Computed values

At the DFT (LDA) level, S-substituted polar orthorhombic HfO2 (Pca2_1) with S on 3.12% of the anion sites (unstressed Hf32O62S2 supercell, single-domain, long axis labelled 1, positive 3 along the polarization relative to the fluorite parent phase) (remark: not checked against measurements) shows a second-order elastic constant C11 of 417 GPa, a second-order elastic constant C22 of 385 GPa, a second-order elastic constant C33 of 365 GPa, a second-order elastic constant C23 of 137 GPa, a second-order elastic constant C13 of 130 GPa and a second-order elastic constant C12 of 180 GPa.
According to r2SCAN+rVV10, zb-GaN:Be,Sn with Be on 25% and Sn on 25% of cation sites (cell and ions relaxed to zero stress, single Ga24Be12Sn12N48 SQS cell) has a cell volume divided by the number of cation sites of 22.43 Å^3.
At the rev-vdW-DF2 level, the elementary step Co(CO)(NO)* → Co(NO)* + CO* on CoAl(110) (Al/Co termination) precovered with 11.0 O per nm² (0.91 nm² surface supercell) (remark: this method puts whole depositions too far uphill; the surface itself rearranges; the layer rearranges into a higher form than its reference, and a lower one may exist) shows a ΔE_rxn (species adsorbed separately) of -0.45 eV.
According to hybrid DFT (HSE06), the F–F complex (FO–FO) in θ-aluminium oxide (charge +1, spin 1/2, on the O site with 3 Al at a mean 1.83 Å and the O site with 3 Al at a mean 1.79 Å, about C1 symmetry, nucleus: Al with 3 O at 1.75 to 1.80 Å and 1 F at 1.98 Å, 2.71 Å from the atom with the most spin) (remark: this charge is never the stable one; the isotropic part lacks core polarization) has a smallest-magnitude principal value of the ²⁷Al hyperfine tensor of 339 MHz, an intermediate-magnitude principal value of the ²⁷Al hyperfine tensor of 339 MHz and a largest-magnitude principal value of the ²⁷Al hyperfine tensor of 405 MHz.
At the HSE06 on r2SCAN geometries level, a Ga atom (bonded to 4 O; 3.48 Å from the defect) at interstitial H (charge -1; as H on metal; nearest metals In at 1.8 Å, In at 2.3 Å, Ga at 2.4 Å, Ga at 2.7 Å and Ga at 3.1 Å) in amorphous indium gallium zinc oxide with an atomic ratio of In:Ga:Zn = 1:3:2 (remark: such values missed their lab check; a learned potential made the glass; usually not the lowest form at this charge; includes a lasting rearrangement of the glass) shows a C_Q(⁷¹Ga) of -13.1 MHz.
According to rev-vdW-DF2, the band of the Ru-C stretch of CH bonded to two C and Ru (mixed with the skeletal bend at CH bonded to two C and Ru; one mode per cell) at the reacting site before the step C5H5* → C5H4* + H* (earlier: Cp is adsorbed alone) on clean Ru(0001) surface (1.0 nm² supercell) (remark: such values missed their lab check in r2SCAN+rVV10) has a harmonic wavenumber of 383 cm^-1.
At the rev-vdW-DF2 level, Ir(EtCp)(chd) adsorbed on Ir(111) precovered with 5.6 NH per nm² (1.61 nm² cell, chd: 1,3-cyclohexadiene) (remark: this method missed its lab check on clean surfaces; the layer rearranges into a lower form than its reference; the search may have missed a lower arrangement of the layer; it binds differently on the clean surface) shows a ΔΔE_ads vs. clean surface (positive = weaker binding) of 0.50 eV.
At the finite-field PBEsol level, those unreacted O-H bonds that were held in place (6 per cell) around the step O-H* + Si2Cl6 → O-Si(SiCl3)Cl2* + HCl (SiCl3 = trichlorosilyl) on amorphous InGaZnO4 with a surface OH density of 6.9 nm⁻² (1.2 nm² supercell) (remark: not checked against measurements; one small patch, and a learned potential made the glass; the product may have lower forms; each bond is taken as a local mode) shows a total IR intensity of their stretching modes after the reaction step (electric field normal to the surface) of 107 km/mol.
At the transition-state theory on r2SCAN+rVV10 level, the reaction Al-O-H* + InMe3 → Al-O-InMe2* + CH4 (next cycle's ligand exchange; following O-H* + AlMe3 → O-AlMe2* + CH4 and then O-AlMe2* + H2O → O-AlMe(OH)* + CH4 and then O-AlMe(OH)* + H2O → O-Al(OH)2* + CH4; the grafted Al is bonded to one O and one OH of the surface) on (101) face of α-cristobalite (SiO2) bearing 4.9 single silanols (≡Si–OH) per square nanometre (1.63 nm² surface cell) (remark: this method missed its lab check on barriers; the reference surface relaxed to a lower form; the starting fragment isn't quite the equation's) shows a log10 of the first-order rate constant in s⁻¹ for barrier crossing from the adsorbed state at 100 °C of 9.0, a log10 of the first-order rate constant in s⁻¹ for barrier crossing from the adsorbed state at 200 °C of 9.8, a log10 of the first-order rate constant in s⁻¹ for barrier crossing from the adsorbed state at 300 °C of 10.3 and a log10 of the first-order rate constant in s⁻¹ for barrier crossing from the adsorbed state at 400 °C of 10.7.
According to G0W0@ωB97X-D3(BJ)//ωB97X-D3(BJ), gaseous OMCTS (name: octamethylcyclotetrasiloxane) has a BE of occupied level 7 (levels counted from the highest, degeneracies grouped) of 12.8 eV, a BE of occupied level 8 (levels counted from the highest, degeneracies grouped) of 13.1 eV, a BE of occupied level 9 (levels counted from the highest, degeneracies grouped) of 13.2 eV, a BE of occupied level 10 (levels counted from the highest, degeneracies grouped) of 13.8 eV, a BE of occupied level 11 (levels counted from the highest, degeneracies grouped) of 14.1 eV and a BE of occupied level 12 (levels counted from the highest, degeneracies grouped) of 14.4 eV.
According to hybrid DFT (HSE06), the Cd–Sc complex (CdGa–ScGa) in wurtzite gallium(III) nitride (charge 0, spin 1/2, about Cs symmetry, nucleus: Ga with 4 N at 1.93 to 1.95 Å, 1.95 Å from the atom with the most spin) (remark: the isotropic part lacks core polarization) has a smallest-magnitude principal value of the ⁶⁹Ga hyperfine tensor of -83.9 MHz, an intermediate-magnitude principal value of the ⁶⁹Ga hyperfine tensor of -86.7 MHz and a principal value of A(⁶⁹Ga) with the greatest magnitude of -86.9 MHz.
According to rev-vdW-DF2, the reaction CH3CH2OH* → CH2CH2OH* + H* on Rh(111) precovered with 1.9 (EtCp) per nm² (1.57 nm² cell) (remark: this method missed its lab check on clean surfaces' barriers; it binds differently on the clean surface; the clean surface's cell may differ in width) has a transition-state destabilization relative to the clean surface, both energies referenced to the gas (positive = less stable) of 0.29 eV.
According to rev-vdW-DF2//r2SCAN+rVV10, Si2H6 on a fluorinated bixbyite Y2O3(111) slab with 3.1 F in bridging sites per nm² (adsorbed without dissociation, 0.52/nm²) (remark: not checked against measurements) has an E_ads (negative for stable adsorption) of -0.49 eV.
At the TASK level, N_i point defect near the SiO2-on-Si3N4 interface (a-SiO2, distance to interface 1 = 5.6 Å, q = 0: bonds to 1 O + 1 Si, q = -1: bonds to 1 O + 2 Si) (remark: one site in one model; the same calculation in HSE06 missed its lab check) shows an Et − Ev (0/-1), a-Si3N4 of 1.98 eV.
At the r2SCAN+rVV10//rev-vdW-DF2 level, the dissociation of CHCCHC* into CCHCC* and H* on the Si-terminated HfSi(210) surface (lattice parameters b < c < a) (remark: the same calculation in rev-vdW-DF2 missed its lab check) shows an ETS − EIS, with the adsorbed reactant as initial state of 1.28 eV.
According to optB88-vdW//rev-vdW-DF2, N2* on Mo(110) at an EtCp precoverage of 2.3 nm⁻² (1.75 nm² surface supercell) (remark: the same calculation in rev-vdW-DF2 missed its lab check on clean surfaces) has an adsorption energy (negative values indicate binding) of -1.23 eV.
According to DFT (r2SCAN), an In atom (bonded to 7 O; to 5 O without the defect; 2.85 Å from the defect) at interstitial H (charge +1; as a hydroxyl; nearest metals Zn at 2.5 Å, In at 2.5 Å, In at 2.8 Å, In at 2.9 Å and Ga at 2.9 Å) in amorphous In-Ga-Zn oxide (In:Ga:Zn = 3:1:2) (remark: such values missed their lab check, which had only other elements; a learned potential made the glass) has a nuclear quadrupole interaction constant C_Q(¹¹⁵In) of -464 MHz and a ηQ of 0.29.
According to binary-encounter-Bethe (BEB) theory on Hartree-Fock orbitals with an ωB97M-V threshold, gaseous PEt2 (name: diethylphosphorus) (remark: this method missed its lab check) has a peak total electron-impact ionisation cross-section of 14.9 Å².
According to r2SCAN+rVV10, a surface O atom (bonded to H and 2 Zn; 0.1 Å above the adsorbate-free surface's top heavy atom; one of 2 alike) beside the adsorbed product of the step O-H* + Sn(tBu)(NMe2)3 → O-Sn(tBu)(NMe2)2* + HNMe2 on hydroxylated wurtzite ZnO(0001), with 5.6 bridging OH per nm² (coverage 0.92 per nm²) (remark: the slab has an unscreened polarization field; the product may have lower forms) has a bonded O–H distance of 0.97 Å, a shortest O–Zn bond length of 2.03 Å and an O-Zn bond length (max) of 2.04 Å.
According to hybrid DFT (HSE06), an O atom (bonded to 1 Hf at 1.93 Å and 1 Zr at 1.99 Å with an angle of 102°; 2.4 Å from the defect's centre; 0.2 Å into the amorphous SiO2 from the SiO2/Hf0.5Zr0.5O2 interface nearest the channel's lower face) at interstitial H (charge -1; 2.2 Å into the amorphous SiO2 from the SiO2/Hf0.5Zr0.5O2 interface nearest the channel's lower face) in a stack of Hf0.5Zr0.5O2/SiO2 on Si(001) (remark: one small model of the interface) has an IAO-derived net atomic charge q(O) in the ground state of -0.72 e.
According to PBEsol ΔSCF on r2SCAN geometries, the C–Mg complex (CO–MgHf) in ordered Hf0.5Zr0.5O2 [Pc] (polar orthorhombic phase, Hf and Zr in alternate (001) planes, charge -2, on the O site with 2 Hf at 2.04 to 2.14 Å and 1 Zr at 2.17 Å, atom: Mg with 6 O at 1.98 to 2.40 Å and 1 C at 2.21 Å, part of the defect) (remark: such values missed their lab check, which had only other elements; the frozen core may make Mg's shifts 10 to 20% too large) has a Mg 2p core-level shift with respect to Mg_Hf in the -2 charge state of -0.35 eV.
According to PBEsol + harmonic transition-state theory on rescaled r2SCAN geometries and vibrations, O interstitial migration in N5Ta4 [I4/m] (along [001], the fastest diffusion direction) (remark: not checked against measurements; most of the impurity would be trapped at vacancies, so a measured diffusivity would be lower) has a log₁₀ D (D in m²/s) at 100 °C of -30.8, a log₁₀ D (D in m²/s) at 400 °C of -19.9, a log₁₀ D (D in m²/s) at 800 °C of -14.8, a diffusion Ea (local Arrhenius slope, 400 °C) of 1.82 eV and a log10 of the diffusion pre-exponential factor D0 (m²/s) at 400 °C of -6.2.
At the r2SCAN+rVV10 level, the etch step *NiBr + *Br → NiBr2(g) (the Ni is an adatom, and takes Br from the terrace) on Ni(111) with its terrace covered by 1.2 Br per nm² (surface unit cell of 0.83 nm²) (remark: the open-shell product is less sure) shows a ΔZPE for the step to the separated products of -0.02 eV.
At the LAK on r2SCAN geometries level, an In atom (bonded to 6 O; 2.73 Å from the defect) at interstitial H (charge -1; as a hydroxyl; nearest metals In at 2.5 Å, Ga at 2.6 Å, In at 2.6 Å, In at 2.7 Å and In at 3.3 Å) in amorphous In-Ga oxide (In:Ga = 2:1) (remark: such values missed their lab check, which had only other elements; a learned potential made the glass; metals trap two of the electrons, and in HSE06 such forms are almost never as stable as charge +1) shows a nuclear quadrupole interaction constant C_Q(¹¹⁵In) of -280 MHz.
According to DFT (r2SCAN), one oxygen atom introduced into the amorphous Pd80Si20 structure (in one cell, at the highest saddle of the easiest endless path, with nearby atoms Si 1.73, Si 1.96, Pd 2.24, Pd 2.26, Pd 2.32 Å away) (remark: a learned potential made the glass; no mode is imaginary here, as the unstable one also moves the host) has a ν_min of the three O modes (host fixed) of 203 cm^-1, an O local vibrational mode (LVM) frequency (middle of three, fixed host) of 271 cm^-1 and a frequency of the highest of three localized O vibrations with the host held fixed of 469 cm^-1.
According to r2SCAN on HSE06 geometries, Sn on the Hf site (SnHf) in hafnium orthosilicate [I41/amd] (charge -1, spin 1/2, about D2d symmetry, nucleus: Hf with 8 O at 2.08 to 2.27 Å, 6.59 Å from the atom with the most spin, mean of 4 alike) (remark: this charge is never the stable one) has a site spin magnetisation (Voronoi-cell integration) of 0.002 electrons.
According to transition-state theory on RPBE//r2SCAN+rVV10, the ligand transfer F* + SiH4 → H* + SiH3F, which hands H to a top Ga atom (originally bonded to 3 F and 2 O) on fluorinated β-phase Ga2O3(010) with 11.6 F per square nanometre (surface unit cell of 1.37 nm²) (remark: r2SCAN+rVV10 missed its lab check on barriers; the surface is metastable, as it has a lower form) has a log10 of the pseudo-first-order rate constant in s⁻¹ per free site, from the gas at 1 Torr and 150 °C of -4.2, a log10 of the pseudo-first-order rate constant in s⁻¹ per free site, from the gas at 1 Torr and 250 °C of -2.9 and a log10 of the pseudo-first-order rate constant in s⁻¹ per free site, from the gas at 1 Torr and 350 °C of -1.9.
At the LAK with a full core hole on r2SCAN geometries level, an O atom (neighbours Zn at 2.00 Å (which has 4 O), In at 2.08 Å (5 O), In at 2.23 Å (6 O), In at 2.27 Å (6 O)) in amorphous In-Ga-Zn oxide (In:Ga:Zn = 3:2:1) (defect-free, quenched sample 7, 1 eV broadening, energy scale calibrated to ZnO's measured peak) (remark: such values missed their lab check; a learned potential made the glass) shows an onset energy of the oxygen K-edge NEXAFS spectrum at the 0.25 Mb level of 531.75 eV, an absorption-weighted mean photon energy ⟨E⟩ at the O K edge from 528 to 548 eV of 538.26 eV, an energy position of peak 1 of 4 in the O K-edge X-ray absorption near-edge structure of 533.4 eV, an O K-edge NEXAFS peak energy (2nd peak out of 4) of 537.7 eV, an energy of the 3rd of 4 peaks in the O K-edge XAS spectrum of 539.7 eV and an E_peak (O K-edge XAS, peak 4 of 4) of 543.3 eV.
According to r2SCAN+rVV10//rev-vdW-DF2, the bond-breaking step Si3H8* → SiH3SiH2* + SiH3* on Ni/Si-terminated NiSi(111) with a pre-adsorbed iPr-dad layer of 0.6 nm⁻² (1.54 nm² cell, iPr-dad: 1,4-diisopropyl-1,4-diazabutadiene) (remark: the same calculation in rev-vdW-DF2 missed its lab check on clean surfaces' barriers; a lower path, on which other bonds change too, may exist) has a reverse activation barrier from the separately adsorbed products of 1.99 eV and a transition-state energy referenced to the vapour-phase reactant of -0.31 eV.
According to HISS, Ni on Ti's site in tetragonal SrTiO3 [I4/mcm] (net spin 0 μB at charge 0 and 1 μB at charge -1) (remark: one charge is never the lowest (negative U); depends on the cell's size; may include a distortion of the host itself) has a configuration coordinate displacement ΔQ for the 0/-1 transition of 2.32 amu^½ Å and a largest atom displacement on changing charge state, 0/-1 of 0.23 Å.
At the r2SCAN on HSE06 geometries level, the C–P complex (CP–PIn) in cubic indium(III) phosphide [F-43m] (charge 0, spin 1/2, about Cs symmetry, nucleus: P with 4 In at 2.56 to 2.57 Å, 4.33 Å from the atom with the most spin) shows a site spin magnetisation (Voronoi-cell integration) of 0.030 electrons.
At the HSE06 on r2SCAN geometries level, an In atom (with a share of the trapped electrons; neighbours O at 2.13, 2.18, 2.21 and 2.23 Å; nearest metal In at 2.81 Å; 3.61 Å from the defect) at an O vacancy holding one H (charge -1; as H on metal; the missing O was bonded to 4 In; nearest metals In at 2.0 Å, In at 2.3 Å, In at 2.3 Å, In at 2.3 Å and In at 3.6 Å) in amorphous In-Ga mixed oxide with a molar In-to-Ga ratio of 3:1 (remark: such values missed their lab check, which had only other elements; a learned potential made the glass; it may ionize in a larger cell; metals trap two of the electrons, and in HSE06 such forms are almost never as stable as charge +1; the sign means little, as η is near 1) shows a nuclear quadrupole interaction constant C_Q(¹¹⁵In) of 115 MHz and a ηQ of 0.89.